{"compound": "CHfInV", "space_group": "P-3m1", "method": "r2SCAN meta-GGA", "volume [Å³ per atom]": 15.5}
{"compound": "In3GaPAs3", "space_group": "Amm2", "method": "r²SCAN+D4", "remark": "doubtful: the gap is so narrow that the bands may be crossed or inverted", "calculated smallest direct gap [eV]": 0.114}
{"compound": "MgTe₆Zn₅", "space_group": "P3m1", "system": "-1.6% biaxial strain in the (10-10) plane", "method": "evGW0@PBEsol", "calculated smallest direct gap [eV]": 2.437}
{"compound": "AgLiTe₂Zn", "space_group": "P3m1", "method": "r2SCAN meta-GGA", "remark": "doubtful", "mean electronic relative permittivity": 8.790, "long-wavelength refractive index (mean over directions)": 2.965}
{"compound": "NbNiSn", "space_group": "P63/mmc", "method": "PBEsol+SOC", "density of states within about 0.2 eV of the Fermi level [states/eV per atom]": 0.838}
{"compound": "CaGaZn", "space_group": "P6₃/mmc", "method": "HSEsol", "bulk modulus [GPa]": 49}
{"compound": "MgGeAs2", "space_group": "I-42d", "method": "r2SCAN meta-GGA", "remark": "doubtful", "mean electronic relative permittivity": 10.01, "long-wavelength refractive index (mean over directions)": 3.164}
{"compound": "Se₃Te₅Zn₈", "space_group": "P3m1", "method": "DFT (PBEsol)", "elastic Debye temperature [K]": 235.9}
{"compound": "AlN₂Sc", "space_group": "Cmmm", "method": "DFT (PBEsol)", "bulk modulus [GPa]": 227}
{"compound": "NaZnTeH", "space_group": "R-3m", "method": "DFT-LDA", "calculated smallest direct gap [eV]": 1.892}
{"compound": "Ga₃InP₂Sb₂", "space_group": "Pm", "method": "HSEsol", "shear modulus (Hill average) [GPa]": 37.94, "Young's modulus (Hill average) [GPa]": 95.67, "Poisson's ratio (Hill average)": 0.261, "Vickers hardness (empirical estimate) [GPa]": 5.729, "longitudinal speed of sound in a polycrystal [km/s]": 4.731, "transverse speed of sound in a polycrystal [km/s]": 2.691}
{"compound": "AuBiOSe", "space_group": "Cmme", "method": "SCAN", "remark": "doubtful: it includes the strain energy of another functional's geometry", "energy of formation [eV per atom]": -0.63}
{"compound": "BP₂Ru₃Ti₃", "space_group": "P-62m", "system": "on the lattice of Sc3Ru3BP2", "method": "TM", "density of states within about 0.2 eV of the Fermi level [states/eV per atom]": 0.951}
{"compound": "AgHgLiSe₃SiTe", "space_group": "P1", "method": "HSE06 hybrid DFT", "mean electron mass [electron masses]": 0.17}
{"compound": "BaCdGaPt₂", "space_group": "I-4m2", "method": "HSE06 hybrid DFT", "density of states within about 0.2 eV of the Fermi level [states/eV per atom]": 0.414}
{"compound": "LiScSeTe", "space_group": "P3m1", "method": "DFT (PBEsol)", "long-wavelength refractive index (mean over directions)": 2.901}
{"compound": "HgOSbSe", "space_group": "C2", "method": "MACE-MPA-0 (machine-learned potential)", "remark": "doubtful", "volume [Å³ per atom]": 26.6}
{"compound": "CdF₆RbY", "space_group": "P312", "method": "HSE06 hybrid DFT", "calculated band gap [eV]": 7.24}
{"compound": "HfTaInAl", "space_group": "P4mm", "method": "HSE06 hybrid DFT", "bulk modulus [GPa]": 131}
{"compound": "CO₂", "space_group": "C2", "system": "-2% biaxial strain in the (001) plane", "method": "HSE06 hybrid DFT", "calculated smallest direct gap [eV]": 10.22}
{"compound": "CsKAgAs", "space_group": "Ama2", "method": "r2SCAN meta-GGA", "density [g/cm³]": 4.351, "mean distance to the nearest neighbour [Å]": 3.054, "lattice constant a [Å]": 6.287, "lattice constant b [Å]": 8.125, "lattice constant c [Å]": 10.60, "mean distance from Cs to its 15 nearest neighbours [Å]": 3.892}
{"compound": "Ba₂H₇Re", "space_group": "Cm", "system": "-0.8% biaxial strain in the (001) plane", "method": "r2SCAN meta-GGA", "lowest optical phonon at the zone centre (negative if imaginary) [cm⁻¹]": 62.48, "mean electronic relative permittivity": 4.184, "long-wavelength refractive index (mean over directions)": 2.045}
{"compound": "Mg₃MoP₄", "space_group": "Pmn2₁", "system": "+1% uniaxial strain along [100], other dimensions held", "method": "HSE06 hybrid DFT", "calculated band gap [eV]": 1.21}
{"compound": "LaRh2Pt3", "space_group": "Cmmm", "method": "DFT (PBEsol)", "bulk modulus [GPa]": 201}